| compound | symmetry | system | theory | remark | isotropic ⁹¹Zr hyperfine coupling a [MHz] |
|---|---|---|---|---|---|
| monoclinic ZrO2 | P21/c | F on O's site next to Y on Zr's site, charge +1, spin 1/2, on the O site with 3 Zr at a mean 2.09 Å, about C1 symmetry, nucleus: Zr with 7 O at 2.07 to 2.19 Å, 2.16 Å from the atom with the most spin | r2SCAN on HSE06 geometries | the isotropic part is numerically unsure by about 3 MHz; the isotropic part lacks core polarization; in a test radical the isotropic part was over 25% off the all-electron value | 10.3 |